r2SCAN meta-GGA run on orthorhombic Y6CoIn2 [Imm2] finished: magnetic moment per atom = 0.2 Bohr magnetons per atom
r2SCAN meta-GGA run on BaIrO3 [P63/mmc] finished: magnetic moment per atom = 0.0 Bohr magnetons per atom [expt.: BaIrO3 (9R, C2/m): saturation moment per atom = 0.006 μB (single crystal, weak ferromagnetism, approximate, below Tc)]
r2SCAN meta-GGA run on Ce2OS2 [Pnma] finished: magnetic moment per atom = 0.4 Bohr magnetons per atom
r²SCAN+rVV10 run on monoclinic CsPuSnSe3 [P2_1/m] finished: magnetic moment per atom = 0.8 Bohr magnetons per atom